Computed values

LaLuAl2O6 (I-42m), (001)-plane biaxial strain: +2% by PBEsol -> E_strain 7.966 meV per atom, avg. in-plane stress (+ = tension) 6.160 GPa
Pd6AlBi (P4/mmm), -1% axial strain in the [001] direction by PET-MAD-S 1.6 (machine-learned potential) -> E_strain 0.525 meV per atom, tension-positive uniaxial stress -1.063 GPa
Al2NP (R3m), -1% axial strain in the [1-100] direction by MACE-MPA-0 (machine-learned potential) -> E_strain 0.563 meV per atom, tension-positive uniaxial stress -1.179 GPa
2H-chromium diselenide, (0001)-plane biaxial strain: +2% by rev-vdW-DF2 -> E_strain 9.010 meV per atom, avg. in-plane stress (+ = tension) 3.789 GPa
Ti3InN (Pm-3m), +0.75% uniaxial strain along [110] by SevenNet-0+D3(BJ) (machine-learned potential) -> E_strain 0.390 meV per atom, tension-positive uniaxial stress 1.146 GPa
BaTiO3 (Amm2), +2.4% biaxial strain in the (001) plane, other dimensions held by rigid-ion Morse (force field) (remark: doubtful) -> E_strain 17.23 meV per atom, avg. in-plane stress (+ = tension) 8.447 GPa
LuBa2Cu3O6 (P4/mmm), +2.4% axial strain in the [001] direction by PBE -> E_strain 2.189 meV per atom, tension-positive uniaxial stress 2.156 GPa
silica (P6322), (11-20)-plane biaxial strain: -1.5% by non-SCC DFTB (tight binding) -> E_strain 0.599 meV per atom, avg. in-plane stress (+ = tension) -0.901 GPa
Ni3Sn2Bi2 (C2/m), (001)-plane biaxial strain: +1.5% by PET-OMat-S (machine-learned potential) -> E_strain 2.992 meV per atom, avg. in-plane stress (+ = tension) 1.577 GPa
Bi2O3 (Fd-3m), +0.5% biaxial strain in the (111) plane by r2SCAN+D3(BJ) -> E_strain 0.070 meV per atom, avg. in-plane stress (+ = tension) 0.408 GPa
CuPt-ordered Ga2PAs, +1.5% axial strain in the [11-20] direction by MACE-MPA-0+D3(BJ) (machine-learned potential) -> E_strain 1.597 meV per atom, tension-positive uniaxial stress 1.577 GPa
wurtzite gallium arsenide (P63mc), (0001)-plane biaxial strain: -3% by Tersoff (force field) -> E_strain 18.52 meV per atom, avg. in-plane stress (+ = tension) -4.543 GPa